DFT results

compound & symmetry & case & functional & remark & result \\
\hline
zinc blende Ge₀.₅Si₀.₅ & F4̄3m & Cr_Ge, ordered supercell, q = 0, 2 unpaired spins & PBEsol (partly with r²SCAN force constants) + T-matrix and Boltzmann transport & the same calculation in r2SCAN missed its lab check; leaves out scattering by the defect's spin or reorientation; from a small supercell, whose images affect the defect strongly; the real, disordered material conducts heat much less well & lattice thermal conductivity at 300 K (1e17 defects/cm³) 109 W/(m K); lattice thermal conductivity at 300 K (1e18 defects/cm³) 106 W/(m K); lattice thermal conductivity at 300 K (1e19 defects/cm³) 89.3 W/(m K); lattice thermal conductivity at 300 K (1e20 defects/cm³) 47.9 W/(m K); lattice thermal conductivity at 300 K (1e21 defects/cm³) 18.5 W/(m K) \\
perovskite-type SrTiO₃ co-doped on the Ti sublattice with 1 Y and 1 Nb per 4 formula units & - & lowest-energy configuration found, zero stress, space group P1 & r²SCAN+rVV10 & not checked against measurements & effective coordination number of Ti 5.1; largest displacement of Ti from its ideal site 0.20 Å; mean bond length of Y 2.203 Å; shortest bond of Y 2.187 Å; effective coordination number of Y 6; largest displacement of Y from its ideal site 0.06 Å \\
amorphous In-Ga-Zn oxide (In:Ga:Zn = 3:2:1) & - & O atom (bonded to 2 In and 1 Ga at 1.82 to 2.14 Å), defect-free, quenched sample 1 & LAK on r²SCAN geometries & such values missed their lab check; a learned potential made the glass & quadrupole coupling C_Q of ¹⁷O 4.61 MHz \\
amorphous MoO₃ with an OH density of 4.1 nm⁻², as a model of native Mo oxide & - & butanethiol adsorbed, surface cell area 1.46 nm² & r²SCAN+rVV10 & one patch of a glass that a learned potential made & change in the cell's dipole moment on adsorption (positive if its positive end points outward) 0.17 e Å; zero-point correction to the adsorption energy 0.05 eV; harmonic entropy of adsorption (250 °C, 1 bar) -183 J/(mol K) \\
4H-SiC & - & Tiᵢ, total magnetic moment 0 μB for q = +4 and 1 μB for q = +3 & r2SCAN & an unsure charge correction; one charge would lose its carrier to a band; such barriers missed their lab check, and real ones can be far lower & classical capture barrier from the configuration-coordinate curves (hole capture at charge +3) 0.13 eV; Marcus capture barrier (hole capture at charge +3) 0.12 eV \\
O vacancy near the amorphous Al₂O₃/β-Ga₂O₃(2̄01) interface & - & within a-Al₂O₃, 1.9 Å beyond interface 2, first shell of 3 Al & HSE06 & one site in one model & net spin moment (charge state 0) 0.00 μB; shortest distance across the vacancy, Al-Al (charge state 0) 2.77 Å \\
polar Pca2₁ Hf₀.₂₅Zr₀.₇₅O₂ containing Gd on 12.5% of cation sites together with compensating O-site vacancies on 3.12% of O sites & - & fully relaxed Zr₂₁Hf₇Gd₄O₆₂ supercell, one special quasi-random structure & r2SCAN & not checked against measurements; the polar phase is strongly distorted; a more distorted form of the stress-free polar phase is lower; 4f levels left out & computed band gap (counting any defect levels) 4.10 eV \\
Ir(111) (clean surface) & - & N atom (bonded to 2 C and Sn, and to Ir of the surface; one of 2 alike) of intact adsorbed Sn(NMe2)4, adsorption density 0.98 nm⁻² & RPBE ΔSCF on r²SCAN+rVV10 geometries & not checked against measurements; partly dissociated, with a bond stretched by over 18%; at best metastable, as a reacted form is lower & core-level N 1s binding-energy shift (relative to N bonded to 2 C and Sn in gaseous Sn(NMe2)4, after adding the adsorbate-free surface's work function) -0.19 eV \\
gas-phase dissociative ionization e⁻ + AlCl(OEt) → AlCl⁺ + OEt + 2 e⁻ & - & - & CCSD(T)//ωB97X-D3(BJ) & not checked against measurements; a structure keeps a stray imaginary mode & thermochemical threshold energy at 0 K 12.09 eV \\
formation of the Zn(OH)⁺/F⁻ ion pair in electron collisions with free ZnF(OH) molecules & - & - & ωB97M-V//ωB97X-D3(BJ) & not checked against measurements & thermochemical threshold energy at 0 K 10.56 eV \\
gaseous Si(O)Me2 & - & name: dimethyloxosilicon & ωB97M-V without VV10//ωB97X-D3(BJ) & - & dipole moment 4.85 D \\
β-Si₃N₄(0001) with 6.0 × 10¹⁴ OH/cm² and 6.0 × 10¹⁴ NH/cm² & - & etch step (*N)2(*NH)Si(OH) + HF(g) → (*N)(*NH)SiF(OH) + *NH (HF breaking the Si-N back bond (to *N)), cell area 1.50 nm² & RPBE//r²SCAN+rVV10 & r2SCAN+rVV10 missed its lab check on barriers; the surface is metastable, as it has a lower form & activation barrier (from the adsorbed state) 1.35 eV; transition-state energy (relative to the separated reactants) 1.12 eV; reverse barrier 0.43 eV \\
amorphous InGaZnO_x (In/Ga/Zn molar ratio 2/2/1) & - & In atom (with a share of the trapped electrons; neighbours O at 2.10, 2.33, 2.44 and 2.46 Å; nearest metal Zn at 2.66 Å; 3.22 Å from the defect) at interstitial H (charge -1; as a hydroxyl; nearest metals In at 2.5 Å, Zn at 2.5 Å, In at 2.9 Å, Zn at 3.0 Å and In at 3.2 Å) & r2SCAN & a learned potential made the glass; metals trap two of the electrons, and in HSE06 such forms are almost never as stable as charge +1; includes a lasting rearrangement of the glass & gain of s electrons in the atom's sphere (relative to the same atom without the defect) 0.18 \\
amorphous Al₂O₃ with 7.2×10¹⁴ OH/cm² & - & reaction [C2H3O2]* + MoF6 → F* + [C2H3O2]MoF5* at a full inhibitor layer of acetic acid (bound by AcOH + OH* → C2H3O2* + H2O; 5.4 per nm²), surface cell area 1.11 nm² & rev-vdW-DF2//r²SCAN+rVV10 & not checked against measurements; one patch of a glass that a learned potential made; other bonds change too; the reference layer relaxed to a lower form; the slab has a lower form & reaction energy (from the separated reactants to the adsorbed products) 1.41 eV \\
a-InGaZnO₄ with OH coverage of 6.9 nm⁻² & - & adsorbed product of the step O-H* + O-SiMe2(NMe2)* → (O)2SiMe2* + HNMe2 (earlier: SiMe2(NMe2)2 binds at O-H and loses NMe2 as HNMe2), adsorption density 0.86 nm⁻² & r²SCAN on r²SCAN+rVV10 geometries & one small patch, and a learned potential made the glass; the surface is metastable, as it has a lower form; the product may have lower forms & shift of the vacuum level by the adsorbate (relative to the adsorbate-free surface) 0.09 eV \\
Rh & Fm3̄m & free-standing 0.67 nm thick (110) film, 5 atomic planes, ordered array of 9.8 O adatoms per nm² on the upper surface & PBEsol on rescaled r²SCAN geometries & functionals differ widely on its moments & largest atomic magnetic moment 0.00 μB \\
AlH(CH₃)I_ad → Al(CH₃)I_ad + H_ad on Al-terminated γ-TiAl (110) & - & - & harmonic transition-state theory on RPBE//rev-vdW-DF2 & the saddle has no imaginary mode on a rigid slab; the saddle is mainly another motion than the bond's breaking & log10 of the forward rate constant in s⁻¹ (200 °C) 11.4; log10 of the forward rate constant in s⁻¹ (300 °C) 11.6; log10 of the forward rate constant in s⁻¹ (400 °C) 11.7; log10 of the backward rate constant in s⁻¹ (300 °C, per site at unit coverages) 7.7; log10 of the reaction probability per collision from the gas (300 °C) 0.0 \\
ZrO₂:(Sc,Ta) in the polar Pca2₁ phase, on 3.12% and 3.12% of cation sites respectively & - & fully relaxed Zr₃₀ScTaO₆₄ supercell, one special quasi-random structure & HSE06 & not checked against measurements & lattice constant a 5.263 Å; lattice constant b 5.050 Å; lattice constant c 5.077 Å \\
gas-phase reaction Ti(iBu)Cl3 → TiCl3 + iBu & - & - & a collision-limit estimate on CCSD(T)//PBE0-D3(BJ) & not checked against measurements & log10 of an upper bound on the high-pressure rate constant in s⁻¹ (200 °C) -4.9; log10 of an upper bound on the high-pressure rate constant in s⁻¹ (300 °C) -0.6; log10 of an upper bound on the high-pressure rate constant in s⁻¹ (400 °C) 2.5 \\
the reaction SiBrCl3* → SiBrCl2* + Cl* on Si-terminated TiSi(210) (axes b < c < a) & - & - & rev-vdW-DF2 & - & Si-Cl distance in the transition state (breaking bond) 2.12 Å; magnitude of the transition state's imaginary frequency (rigid slab) 89 cm-1; net Bader charge on the adsorbate in the transition state -0.20 e; zero-point correction to the forward barrier -0.02 eV \\
Mo & Im3̄m & F trapped at a vacancy, F coordination: 5 Mo, incl. E_f(vacancy), F source: HF, H₂ released & r²SCAN+rVV10 on rescaled r²SCAN geometries & not checked against measurements & solution energy (without zero-point energy) 3.89 eV; solution energy (with zero-point energy from r2SCAN) 3.82 eV \\
the reaction Ru(acac)2(CO)2(g) → Ru(s) + Hacac(g) + 3 CH2CO(g) + CO(g) & - & Hacac: acetylacetone (enol), acac: acetylacetonate & optB88-vdW//rev-vdW-DF2 & this method missed its lab check, putting depositions too far uphill & electronic reaction energy 5.41 eV; reaction free energy with each gas at 1 bar (200 °C) 1.78 eV; reaction free energy with each gas at 1 bar (300 °C) 1.11 eV; reaction free energy with each gas at 1 bar (400 °C) 0.45 eV \\
AgTaO₃ perovskite & - & unstressed R3̄c cell, pseudocubic setting a ≤ b ≤ c, monodomain, constant strain, 0 K & PBEsol & the same calculation in r2SCAN+rVV10 missed its lab check; the soft mode is very sensitive to the pseudopotentials & permittivity between fields of ±1 MV/cm (along c) 176; polarization induced by 1 MV/cm (along c) 15.47 μC/cm²; energy density stored at 1 MV/cm (along c) 5.73 J/cm³ \\
gas-phase dissociative electron attachment e⁻ + Hf(MeCp)(NMe2)3 → Hf(MeCp)(NMe2)2⁻ + NMe2 & - & - & ωB97M-V//ωB97X-D3(BJ) & not checked against measurements & thermochemical threshold energy at 0 K 3.91 eV \\